{"formula": "amorphous Sn51In30W19 oxide", "xc": "r2SCAN+rVV10", "remark": "a learned potential made the glass", "density [g/cm³]": 6.787, "Young's modulus [GPa]": 108, "mean coordination of the cations": 5.79, "mean bond length [Å]": 2.063, "formation energy [eV/atom]": -1.87}
{"formula": "a-Ge5SiSe4", "xc": "r2SCAN+rVV10", "remark": "a learned potential made the glass", "density [g/cm³]": 4.552, "Young's modulus [GPa]": 42.1, "mean coordination": 3.19, "mean bond length [Å]": 2.438, "formation energy [eV/atom]": -0.0834}
{"formula": "a-Si–Mg–Zr–O (22.7 at.% Si, 7.9 at.% Mg, 5.4 at.% Zr and 64 at.% O)", "xc": "r2SCAN+rVV10", "remark": "a learned potential made the glass", "density [g/cm³]": 2.910, "Young's modulus [GPa]": 80.9, "mean coordination of the cations": 4.38, "mean bond length [Å]": 1.806, "formation energy [eV/atom]": -3.06}
{"formula": "a-Ta–Zr–O (19.3 at.% Ta, 10.8 at.% Zr and 69.9 at.% O)", "xc": "r2SCAN+rVV10", "remark": "a learned potential made the glass", "density [g/cm³]": 7.010, "Young's modulus [GPa]": 102, "mean coordination of the cations": 5.99, "mean bond length [Å]": 2.024, "formation energy [eV/atom]": -3.23}
{"formula": "a-GeSiTe (atomic ratio Ge:Si:Te = 13:32:55)", "xc": "r2SCAN+rVV10", "remark": "a learned potential made the glass", "density [g/cm³]": 4.531, "Young's modulus [GPa]": 25.8, "mean coordination": 2.88, "mean bond length [Å]": 2.538, "formation energy [eV/atom]": 0.0438}
{"formula": "a-La–Ti–Al–O (21.6 at.% La, 10.6 at.% Ti, 5.7 at.% Al and 62.1 at.% O)", "xc": "r2SCAN+rVV10", "remark": "a learned potential made the glass", "density [g/cm³]": 5.378, "Young's modulus [GPa]": 91.2, "mean coordination of the cations": 6.21, "mean bond length [Å]": 2.287, "formation energy [eV/atom]": -3.59}
{"formula": "a-GaGeTe (atomic ratio Ga:Ge:Te = 28:14:58)", "xc": "r2SCAN+rVV10", "remark": "a learned potential made the glass", "density [g/cm³]": 5.376, "Young's modulus [GPa]": 29.4, "mean coordination": 3.13, "mean bond length [Å]": 2.681, "formation energy [eV/atom]": -0.188}
{"formula": "amorphous Si67Al25Ti8 oxide", "xc": "r2SCAN+rVV10", "remark": "a learned potential made the glass", "density [g/cm³]": 2.409, "Young's modulus [GPa]": 70.0, "mean coordination of the cations": 4.08, "mean bond length [Å]": 1.676, "formation energy [eV/atom]": -3.02}